Within r2SCAN+rVV10, a single Ni adatom on monolayer WSe2 is found to have a distance to the nearest Se atom (at the easiest hop's saddle) of 2.13 Å, a height above the clean surface's outermost atom (at the easiest hop's saddle) of 1.09 Å, a Bader charge (at the easiest hop's saddle) of 0.25 e and a magnitude of its Hirshfeld spin moment (at the easiest hop's saddle) of 0.00 μB.

Within r2SCAN+rVV10, a single W adatom on monolayer MoSe2 is found to have a distance to the nearest Se atom (at the easiest hop's saddle) of 2.62 Å, a height above the clean surface's outermost atom (at the easiest hop's saddle) of 2.04 Å, a Bader charge (at the easiest hop's saddle) of 0.39 e and a magnitude of its Hirshfeld spin moment (at the easiest hop's saddle) of 4.72 μB.